DFT results

triclinic ZrHf2Si3N8 in P1, no. 1, -1% (010) biaxial strain by optB88-vdW → electron effective mass m* 1.13 m0